With DFT (LDA), we obtain for a neutral V_Si center (site 3 of 4) in Si₂CGe (Pmc2₁, No. 26) (32-site supercell) a density of states within about 0.4 eV of the Fermi energy of 0.131 states/eV per atom.
Calculations on PtTiNb₂S₈ (P3m1, No. 156) with r2SCAN-L yield a density of states within about 0.4 eV of the Fermi energy of 0.392 states/eV per atom.
Calculations on a Te_S center in Zr₂S (P-3m1, No. 164) (1-in-9 replacement) with r2SCAN-L yield a density of states within about 0.4 eV of the Fermi energy of 0.482 states/eV per atom.
With DFT-PBEsol, we obtain for a neutral Au_In center in AuAgIn₄ (P4/mmm, No. 123) (24-site supercell) a density of states within about 0.4 eV of the Fermi energy of 0.362 states/eV per atom.
With DFT (LDA), we obtain for Ga substituting for Si in Si4Sn3Ge (P-43m) (25% Ga) a density of states within about 0.4 eV of the Fermi energy of 0.316 states/eV per atom.
Calculations on an Au_Mo center in A15 Mo₃Ir (1-in-24 replacement) with HSEsol yield a density of states within about 0.4 eV of the Fermi energy of 0.704 states/eV per atom.
With mBEEF, we obtain for Mo₃VSe₇Te (P3m1, No. 156) a density of states within about 0.4 eV of the Fermi energy of 0.188 states/eV per atom, a spin polarization P close to the Fermi level of 24.40 % and a largest atomic spin magnetic moment of 1.424 μB.
With DFT (LDA), we obtain for Zr₆NiSi₅ (P-1, No. 2) (far configuration) a density of states within about 0.4 eV of the Fermi energy of 0.572 states/eV per atom.
Calculations on Mg₆VZnO₈ (P4/mmm, No. 123) with DFT-PBEsol yield a density of states within about 0.4 eV of the Fermi energy of 0.093 states/eV per atom, a spin polarization P close to the Fermi level of 88.86 % and a largest atomic spin magnetic moment of 2.263 μB.
With WC, we obtain for a Fe_V center in VRh₃ (Pm-3m, No. 221) (25% Fe-doped) a density of states within about 0.4 eV of the Fermi energy of 0.833 states/eV per atom, a spin polarization P close to the Fermi level of 7.66 %, a net μ_spin per cell of 3.843 μB and a largest atomic spin magnetic moment of 3.085 μB.
Calculations on a neutral Sc-on-Al antisite in ScMnAl (Imma) (36-atom cell) with DFT-PBEsol (remark: doubtful) yield a density of states within about 0.4 eV of the Fermi energy of 1.053 states/eV per atom, a spin polarization P close to the Fermi level of 1.21 %, a net μ_spin per cell of 0.124 μB and a largest atomic spin magnetic moment of 1.381 μB.
Calculations on a neutral Au_Sn center (next to 1 Ag, 2 Au and 3 Pd) in Pd₂AuAgSn₄ (P2/m, No. 10) (32-site supercell) with DFT-HSE06 yield a density of states within about 0.4 eV of the Fermi energy of 0.332 states/eV per atom.
Calculations on V10Ge7 (P-31m) with vdW-DF-cx yield a density of states within about 0.4 eV of the Fermi energy of 0.813 states/eV per atom.
With DFT-PBEsol, we obtain for a Ca_Sr center in BaSr₂Pd (Cmcm, No. 63) (1-in-12 replacement) a density of states within about 0.4 eV of the Fermi energy of 0.729 states/eV per atom.
Calculations on Hf substituting for Zr in Zr3Zn3N (Fd-3m) (1 in 12) with DFT-HSE06 yield a density of states within about 0.4 eV of the Fermi energy of 0.530 states/eV per atom.
Calculations on a neutral Zn_Ag center (next to 12 Ag, 1 Ca and 1 Zn) in CaAg₁₁Zn (P-1, No. 2) (26-site supercell) with BEEF-vdW yield a density of states within about 0.4 eV of the Fermi energy of 0.322 states/eV per atom.
With DFT-HSE06, we obtain for IrGe4 (P3121) a density of states within about 0.4 eV of the Fermi energy of 0.179 states/eV per atom.
Calculations on Y4CSeS (Imma) with DFT (LDA) yield a density of states within about 0.4 eV of the Fermi energy of 0.586 states/eV per atom.
Calculations on Au substituting for Ir in Zr5Ir3 (P63/mcm) (8.33% Au) with r2SCAN+SOC yield a density of states within about 0.4 eV of the Fermi energy of 0.829 states/eV per atom.
Calculations on VSnS₄ (P2₁/c, No. 14) with PBEsol+SOC yield a density of states within about 0.4 eV of the Fermi energy of 0.497 states/eV per atom, a largest atomic spin magnetic moment of 1.223 μB and a maximum on-site orbital magnetic moment (absolute value) of 0.021 μB.
With DFT-r2SCAN, we obtain for Sn substituting for Si in ZrSiP2 (Pm) (14.3% Sn) a density of states within about 0.4 eV of the Fermi energy of 0.073 states/eV per atom.
With LAK, we obtain for HfRhNiSn (F-43m, No. 216) a density of states within about 0.4 eV of the Fermi energy of 0.622 states/eV per atom.
With HSE12s, we obtain for a neutral Cu vacancy (12-fold site) in MgCu5 (P6/mmm) (36-atom cell) a density of states within about 0.4 eV of the Fermi energy of 0.267 states/eV per atom.
Calculations on a Cu_Co center in Ta₄RhCo (P4/mcc, No. 124) (1-in-4 replacement) with MS-PBEl yield a density of states within about 0.4 eV of the Fermi energy of 0.846 states/eV per atom.
With HSE12s, we obtain for a neutral V_Ge center (10-fold site) in BaRh₆Ge₄ (P-6m2, No. 187) (33-site supercell) a density of states within about 0.4 eV of the Fermi energy of 0.399 states/eV per atom.
With r2SCAN+SOC, we obtain for a neutral Zn vacancy in VPd9Zn2 (P4/mmm) (48-atom cell) a density of states within about 0.4 eV of the Fermi energy of 0.880 states/eV per atom.
Calculations on gamma′-TaCo₃ with r2SCAN+SOC yield a density of states within about 0.4 eV of the Fermi energy of 0.835 states/eV per atom.
With DFT-HSE06, we obtain for Pd substituting for Ru in La4RuZn2 (C2/m) (1 in 4) a density of states within about 0.4 eV of the Fermi energy of 0.718 states/eV per atom.
Calculations on a neutral Fe_Mn center in MnRuFeAl (R3m, No. 160) (32-site supercell) with DFT-r2SCAN (remark: doubtful) yield a density of states within about 0.4 eV of the Fermi energy of 0.665 states/eV per atom, a spin polarization P close to the Fermi level of -7.37 %, a net μ_spin per cell of 1.979 μB and a largest atomic spin magnetic moment of 2.930 μB.
Calculations on TaNbRu₄Co₂ (P4/mmm, No. 123) with DFT-PBEsol yield a density of states within about 0.4 eV of the Fermi energy of 1.059 states/eV per atom.
With DFT-PBEsol, we obtain for V₃WO₈ (Immm, No. 71) a density of states within about 0.4 eV of the Fermi energy of 0.495 states/eV per atom, a spin polarization P close to the Fermi level of 56.98 % and a largest atomic spin magnetic moment of 1.410 μB.
Calculations on a neutral V_Fe center in HfFe₄Pd (F-43m, No. 216) (24-site supercell) with r2SCAN+rVV10 yield a density of states within about 0.4 eV of the Fermi energy of 0.685 states/eV per atom, a spin polarization P close to the Fermi level of -53.84 %, a net μ_spin per cell of 36.42 μB and a largest atomic spin magnetic moment of 2.775 μB.